Task: estimate the hybrid DFT (HSE06) result for the (001) surface of Nb3WMo8 [Immm] (9.5 Å film).
Answer: electronic DOS in a window of about ±0.2 eV centered on the Fermi energy 0.566 states/eV per atom

Task: estimate the HSE12s result for Mg3NZn [No. 221].
Answer: computed energy gap 0.00 eV

Task: estimate the r2SCAN+rVV10 result for lead sesquioxide (Pb2O3) [No. 14].
Answer: computed min. direct gap 1.526 eV

Q: What does DFT-PBEsol give for Zr substituting for Ta in Ta2Nb4Si5 [C2/c] (1 in 8)?
A: The substitutional energy is 0.01 eV.

Q: What does TASK give for a neutral missing aluminum atom (site 3 of 3) in ordered In0.2Ga0.2Al0.6N [No. 8] (30-atom simulation cell)?
A: The total magnetization of the cell is 3 Bohr magnetons and the largest local spin magnetic moment μ_spin is 0.548 Bohr magnetons.

Q: What does hybrid DFT (HSE06) give for the (0 0 1) facet of potassium dichloroiodate(I) (KICl2) [No. 15] (d_slab = 13.0 Å)?
A: The avg. NN distance rNN is 2.695 Å, the z_max − z_min of the slab's atomic positions is 10.78 Å and the minimum interatomic distance is 2.522 Å.

Q: What does DFT (r2SCAN) give for the (1 1 0) facet of InIr2Ti [No. 123] (d_slab = 4.2 Å)?
A: The electronic DOS in a window of about ±0.2 eV centered on the Fermi energy is 0.753 states/eV per atom.

Task: estimate the DFT (LDA) result for SScZr [No. 129].
Answer: electronic DOS in a window of about ±0.4 eV centered on the Fermi energy 0.851 states/eV per atom